1. substitutional Al_Ti in the a-SiO₂-based stack between TiN(001) electrodes, O excess 1.7 nm⁻², electrode surface layer at interface 1, local coordination 5×N, areal concentration 8.6×10¹³ cm⁻²: DFT-HSE06 (remark: one site in one model; a hybrid's energy for a metal is a doubtful reference; not checked against measurements) defect formation energy with EF at the electrode's Fermi level, referenced to bulk fcc Al and hcp Ti 1.90 eV
2. La on Ta's site in a stack of amorphous Ta2O5 between TiN(001) electrodes with 5.2 more O per nm², 10.3 Å from the electrode's outer plane at interface 1, in the amorphous Ta2O5, at a site bonded to 7 O, 8.6×10¹³ per cm²: DFT-HSE06 (remark: one site in one model; includes a wider rearrangement of the stack; a lone defect's would differ; a hybrid's energy for a metal is a doubtful reference; not checked against measurements) formation energy at the electrode's Fermi level (against double hcp La and bcc Ta) -1.09 eV
3. an N vacancy in a stack of monoclinic HfO2(010) between TiN(001) electrodes with 3.7 more O per nm², in the electrode's outer plane at interface 1, at a site bonded to 5 Ti, 9.4×10¹³ per cm²: DFT-r2SCAN (remark: one site in one model; not checked against measurements) defect formation energy at the electrode Fermi level, referenced to N₂ molecules 2.71 eV
4. O_i defect in a TiN(001)/a-ZrO₂/TiN(001) capacitor stack with an added O areal density of 5.2 nm⁻², 1.9 Å from the outermost atomic plane of the electrode at interface 1, 8.6×10¹³ cm⁻²: DFT-r2SCAN (remark: one site in one model; not checked against measurements) defect formation energy at the electrode Fermi level, referenced to O₂ molecules -1.15 eV